Crystal, System, Theory, Remark, Initial-state ΔBE(O 1s) vs. the O mean in the defect-free film [eV], Initial-state ΔBE(O 1s) vs. the same atom without the defect [eV]
amorphous InGaZnO4, "O atom (bonded to 1 In and 2 Ga; to 2 In and 1 Ga without the defect; 2.94 Å from the defect) at interstitial H (charge -1; as a hydroxyl; nearest metals Ga at 2.5 Å, Ga at 2.7 Å, In at 2.7 Å, Zn at 2.7 Å and Ga at 2.8 Å)", r2SCAN meta-GGA, "not checked against measurements; a learned potential made the glass; it may ionize in a larger cell; metals trap two of the electrons, and in HSE06 such forms are almost never as stable as charge +1; includes a lasting rearrangement of the glass; without the cell's charged background, about 0.2 eV higher per unit of positive charge; with the core hole its sign may differ", 0.28, 0.86